First-principles data

Crystal & Space group & Case & Theory & Remark & Result \\
\hline
Zr$_{2}$Ge & - & (100) surface slab, about 8 Å thick & r2SCAN meta-GGA & - & WF 3.59 eV \\
TiTaO$_{4}$ & P2$_{1}$/c & neutral vacancy on the O sublattice (next to 1 Ta and 2 Ti), 36-atom cell & r2SCAN meta-GGA & - & electronic DOS in a window of about ±0.4 eV centered on the Fermi energy 0.265 states/eV per atom; spin polarization near E$_{F}$ 48.77 %; total magnetic moment per cell 3.991 Bohr magnetons; largest local spin magnetic moment μ$_{spin}$ 0.705 Bohr magnetons \\
(100) Ba$_{2}$CdB$_{2}$O$_{6}$ surface & C2/m & 4.2 Å film & vdW-DF-cx & doubtful: it includes the strain energy of another functional's geometry & surface energy σ 0.91 J m-2 \\
NaLi$_{2}$CrO$_{4}$ & I-42m & - & PET-OMat-S (machine-learned potential) & - & C$_{44}$ 41.67 GPa; Poisson's ratio from the Hill-averaged bulk and shear moduli 0.296; longitudinal wave velocity of the polycrystalline aggregate 5.730 km/s; isotropic aggregate V$_{S}$ 3.085 km/s; elastic Debye temperature θ$_{D}$ 450.4 K \\